First-principles data

transition-state theory on PBE0-D3(BJ) gives the gas-phase reaction WBr6 + H2O → WBr5(OH) + HBr (remark: not checked against measurements; the barrier from the reactants' complex may be much higher) a lg(k′/s⁻¹) at 200 °C and 100 Pa coreactant partial pressure, pseudo-first-order of -5.4, a lg(k′/s⁻¹) at 300 °C and 100 Pa coreactant partial pressure, pseudo-first-order of -3.9 and a lg(k′/s⁻¹) at 400 °C and 100 Pa coreactant partial pressure, pseudo-first-order of -2.8.